Task: estimate the CCSD(T)//ωB97X-D3(BJ) result for the gas-phase dissociative electron attachment e⁻ + Y(NH2)(OEt)2 → Y(NH2)(OEt) + OEt⁻ (remark: not checked against measurements).
Answer: thermochemical threshold energy at 0 K 3.25 eV